First-principles data

Compound  Space group  Method  Density [g/cm³]  observed
Nb₄TiS₈  #194  r2SCAN meta-GGA  4.71  -
β-quartz silicon dioxide  -  r2SCAN meta-GGA  2.44  density 2.53 g/cm³ (β-quartz, high-temperature phase)
Ga₁₀IrLa₂  #139  r2SCAN meta-GGA  7.65  -
Sr₁₁Sb₁₀  #139  r2SCAN+rVV10  5.08  -
RhBaAs₂  #63  r2SCAN meta-GGA  7.08  -
In₃CoTi₄  #123  r2SCAN meta-GGA  7.01  -
Au₃CuBa₂Sb₄  #115  r2SCAN+rVV10  9.14  -
Ag₂Te₃  #166  r2SCAN+rVV10  7.82  -
Cu₂SrOSe  #63  r2SCAN meta-GGA  6.42  -
SnMgSiO₅  #15  r2SCAN meta-GGA  4.58  -
Ti₂Y₂Si₂C  #139  r2SCAN meta-GGA  4.41  -
VFeLaCaO₆  #7  r2SCAN+U  5.49  -